First-principles data

When C in fcc Cu: grain-boundary diffusion, Σ9 (114)[1-10] symmetric tilt is calculated with GGA-PBEsol (remark: the same calculation in r2SCAN missed its lab check), the energy of the segregated solute minus that at its most stable site in bulk Cu is -0.57 eV.